Calculations on the reaction MoO2(acac)* → MoO(acac)* + O* on Mo(321) (acac: acetylacetonate) with RPBE//rev-vdW-DF2 (remark: this method puts whole depositions too far uphill) yield a reaction energy for separately adsorbed reactants and products of -0.99 eV.
Calculations on the reaction Ir(Cp)* + O* → Ir* + cyclo[CH(O)CHCHCHCH]* on Ir(111) with optB88-vdW//rev-vdW-DF2 (remark: this method puts whole depositions too far uphill) yield a reaction energy for separately adsorbed reactants and products of 1.05 eV.
Calculations on the etch step (*O)3Si(CH3) + HCl(g) → (*O)3SiCl + CH4(g) (HCl replacing CH3) on a-SiO2 with a surface Si-CH3 concentration of 4.1 × 10¹⁴ cm⁻² (reaction site: Si, initial bonds to O: 1.62, 1.64 and 1.67 Å, to C: 1.85 Å, bond broken: 1.85 Å, cell area: 1.45 nm²) with HSE06-D3(BJ)//r2SCAN+rVV10 with a CCSD(T) cluster correction (remark: not checked against measurements; may include the release of crowding strain; one patch of a glass that a learned potential made; one site of one small amorphous model) yield a ΔE (separated reactants → separated products) of -1.02 eV, a final-state energy relative to the separated reactants (products still adsorbed) of -1.26 eV and an E_des of the gaseous product of 0.24 eV.
With ωB97M-V//r2SCAN+rVV10, we obtain for the reaction Si-H* + HfI4 → Si-HfI3* + HI on H/Si(100)-(2×1) at one H per dimer atom (simulation cell cross-section 1.18 nm²) (remark: not checked against measurements) a ΔE, separated reactants → adsorbed products of 0.78 eV, a ΔE_rxn (separated reactants → separated products) of 1.15 eV and a gaseous product desorption energy of 0.37 eV.